Calculations on VCr2B4 in Immm with r2SCAN meta-GGA yield a density of 5.76 g/cm³, a cohesive energy of 5.78 eV/atom and a states at Fermi level of 0.599 per eV per atom.